HISS run on Ru3RhAl4 [Cmmm] finished: density of states within about 0.2 eV of the Fermi energy = 0.253 states/eV per atom